Calculated properties

1. IrB (Cmcm): M11-L density of states N(E) averaged over approximately E_F ± 0.2 eV 0.112 states/eV per atom
2. Sb2Te3 (R-3m), on the lattice of Pt2Te3: r2SCAN+D3(BJ) (remark: doubtful) density of states N(E) averaged over approximately E_F ± 0.2 eV 0.360 states/eV per atom
3. monoclinic Y₂Ag₂Al₃ (C2/m): HSE06 hybrid DFT density of states N(E) averaged over approximately E_F ± 0.2 eV 0.335 states/eV per atom
4. CoNiSn6 (R-3): DFT (PBEsol) density of states N(E) averaged over approximately E_F ± 0.2 eV 0.610 states/eV per atom
5. Nb3W2Mo4 (P-3m1): optB86b-vdW (remark: doubtful) density of states N(E) averaged over approximately E_F ± 0.2 eV 0.533 states/eV per atom
6. tetragonal Sc₅AgAu₄ (P4/mmm): LAK (remark: doubtful) density of states N(E) averaged over approximately E_F ± 0.2 eV 0.656 states/eV per atom
7. trigonal CaSrZn₂Sn₂ (P-3m1), constrained to the BaSrZn₂Sn₂ lattice: DFT (PBEsol) density of states N(E) averaged over approximately E_F ± 0.2 eV 0.298 states/eV per atom
8. Y3CoZn2Al3 (P-62m): r2SCAN meta-GGA density of states N(E) averaged over approximately E_F ± 0.2 eV 0.858 states/eV per atom
9. trigonal IrAg₂CuAl₄ (P3m1), biaxially strained by +1.5% in the (0001) plane, cell otherwise fixed: r2SCAN meta-GGA density of states N(E) averaged over approximately E_F ± 0.2 eV 0.227 states/eV per atom, total energy per atom referenced to zero strain 6.498 meV/atom, average in-plane stress (σ_xx + σ_yy)/2 (tensile > 0) 4.433 GPa
10. rhombohedral MoSi₄C₅ (R3m), (0001)-plane biaxial strain: -0.5%: DFT (PBEsol) density of states N(E) averaged over approximately E_F ± 0.2 eV 0.141 states/eV per atom, total energy per atom referenced to zero strain 1.000 meV/atom, average in-plane stress (σ_xx + σ_yy)/2 (tensile > 0) -2.846 GPa
11. tetragonal Ta₂Co₂Ag (P4/mbm): LDA (VWN) density of states N(E) averaged over approximately E_F ± 0.2 eV 0.783 states/eV per atom
12. B2 cobalt monosilicide, +1% strain along [111], no Poisson relaxation: OFR2 density of states N(E) averaged over approximately E_F ± 0.2 eV 0.778 states/eV per atom, ⟨v_F⟩ 2.338 10⁵ m/s, spin polarization around the Fermi energy -67.12 %, maximum atom-resolved spin moment 0.718 μ_B, total energy per atom referenced to zero strain 0.744 meV/atom, longitudinal stress in uniaxial tension (+) or compression (−) 3.212 GPa
13. tetragonal SrNi₂P₂ (I4/mmm), (110)-plane biaxial strain: +1.2%: r2SCAN meta-GGA density of states N(E) averaged over approximately E_F ± 0.2 eV 0.603 states/eV per atom, total energy per atom referenced to zero strain 1.531 meV/atom, average in-plane stress (σ_xx + σ_yy)/2 (tensile > 0) 1.287 GPa
14. SrCrO2 (P4/mmm), on the lattice of SrCuO2: PBEsol+SOC density of states N(E) averaged over approximately E_F ± 0.2 eV 0.749 states/eV per atom, maximum atom-resolved spin moment 2.668 μ_B, maximum absolute m_orb over all atomic sites 0.044 μ_B
15. hexagonal AlSe₂ (P6₃/mmc): r2SCAN+D3(BJ) (remark: doubtful) density of states N(E) averaged over approximately E_F ± 0.2 eV 0.326 states/eV per atom
16. Nb3Co2NiSi3 (P3m1), -1% uniaxial strain along [0001]: optB88-vdW density of states N(E) averaged over approximately E_F ± 0.2 eV 0.478 states/eV per atom
17. tetragonal manganese monotelluride (MnTe) (P4/nmm), constrained to the CoTe lattice: r2SCAN+rVV10 density of states N(E) averaged over approximately E_F ± 0.2 eV 1.079 states/eV per atom, ⟨v_F⟩ 2.988 10⁵ m/s, spin polarization around the Fermi energy -42.03 %, maximum atom-resolved spin moment 3.108 μ_B; vs expt.: unstrained MnTe (NiAs type, P63/mmc): ordered moment = 5 μB (for Mn)
18. orthorhombic Ta₂Pt₃ (Cmcm): DFT (PBEsol) density of states N(E) averaged over approximately E_F ± 0.2 eV 0.845 states/eV per atom
19. cubic Ni₂CoGe (F-43m): DFT (PBEsol) (remark: doubtful) density of states N(E) averaged over approximately E_F ± 0.2 eV 1.151 states/eV per atom
20. MgSc2SnO (P4/mmm): r2SCAN meta-GGA density of states N(E) averaged over approximately E_F ± 0.2 eV 0.583 states/eV per atom
21. monoclinic Ni₃Co₂ (C2/c): HSE06 hybrid DFT density of states N(E) averaged over approximately E_F ± 0.2 eV 0.270 states/eV per atom, spin polarization around the Fermi energy -23.84 %, maximum atom-resolved spin moment 2.157 μ_B
22. orthorhombic Ag₂Pt₂Ga (Immm): mBEEF density of states N(E) averaged over approximately E_F ± 0.2 eV 0.228 states/eV per atom
23. trigonal discandium carbide (Sc₂C) (P-3m1): AM05 density of states N(E) averaged over approximately E_F ± 0.2 eV 0.911 states/eV per atom, ⟨v_F⟩ 2.086 10⁵ m/s
24. rutile VO2 (P42/mnm), -0.75% uniaxial strain along [110]: PBEsol+SOC density of states N(E) averaged over approximately E_F ± 0.2 eV 0.510 states/eV per atom, maximum atom-resolved spin moment 1.037 μ_B, maximum absolute m_orb over all atomic sites 0.024 μ_B